* MoTiHfN3 (space group Pm): MACE-MPA-0 (machine-learned potential) bulk modulus 242 GPa